a polar o-phase (Pca21) Hf₀.₅Zr₀.₅O₂ (001) film with 12 layers of metal ions and vacuum on both sides (polar c axis, alternating Hf/Zr planes, (1×2) surface cell, 1 O²⁻ added to the positive face and as many removed from the negative face per 53 Å²) was studied in r2SCAN+rVV10 (remark: not checked against measurements), where its bulk-referenced out-of-plane strain between cation planes 7 and 8 (labeled from the face with positive bound polarization charge) equals -0.1 %, its bulk-referenced out-of-plane strain between cation planes 8 and 9 (labeled from the face with positive bound polarization charge) equals -0.1 %, its bulk-referenced out-of-plane strain between cation planes 9 and 10 (labeled from the face with positive bound polarization charge) equals 0.0 %, its bulk-referenced out-of-plane strain between cation planes 10 and 11 (labeled from the face with positive bound polarization charge) equals 0.5 % and its bulk-referenced out-of-plane strain between cation planes 11 and 12 (labeled from the face with positive bound polarization charge) equals 7.3 %.

Within r2SCAN+rVV10, a free-standing (011) film of 8 cation layers cut from polar orthorhombic (Pca21) HfO2 (polar axis c, with 3 NH3 taken up on each face per 37 Å² cell) (remark: not checked against measurements) is found to have a bulk-referenced out-of-plane strain between cation planes 7 and 8 (labeled from the face with positive bound polarization charge) of -5.3 %.

a polar o-phase (Pca21) ZrO₂ (111) film with 8 layers of metal ions and vacuum on both sides (P along c, 1 F⁻ adsorbed on the P+ surface and 1 F substituting for O on the P− surface per 46 Å²) was studied in r2SCAN+rVV10 (remark: not checked against measurements), where its bulk-referenced out-of-plane strain between cation planes 7 and 8 (labeled from the face with positive bound polarization charge) equals -0.4 %.